First-principles data

## amorphous Ga2O3, Ga atom (bonded to 4 O; 3.01 Å from the defect) at an O vacancy holding two H (charge +2; as one H on metal and a hydroxyl; the missing O was bonded to 3 Ga; nearest metals Ga at 1.8 Å, Ga at 1.9 Å, Ga at 2.3 Å, Ga at 3.0 Å and Ga at 3.7 Å)
DFT (r2SCAN) results
remark: such values missed their lab check; a learned potential made the glass
quadrupole coupling C_Q of ⁷¹Ga: 14.5 MHz
field-gradient asymmetry η: 0.74

## non-crystalline In–Ga–Zn oxide with [In]:[Ga]:[Zn] = 1:4:1, Ga atom (with a share of the trapped electrons; neighbours O at 1.86, 1.87 and 2.00 Å; nearest metal Ga at 2.47 Å; 1.52 Å from the defect) at an O vacancy (charge 0; the missing O was bonded to 3 Ga; nearest metals Ga at 1.5 Å, Ga at 1.7 Å, Ga at 2.5 Å, Ga at 3.3 Å and Ga at 3.5 Å)
HSE06 on r2SCAN geometries results
remark: such values missed their lab check; a learned potential made the glass
quadrupole coupling C_Q of ⁷¹Ga: 24.1 MHz
field-gradient asymmetry η: 0.59